First-principles data

Task: estimate the RPBE at r²SCAN's lattice result for oxygen on the arsenic site (O(As)) in zinc-blende gallium arsenide (F-43m, no. 216) (C3v-symmetric defect, net charge +1).
Answer: average distance between the defect O and its 3 neighbouring Ga atoms in a supercell of 64 lattice sites sampled at a single k-point 2.045 angstrom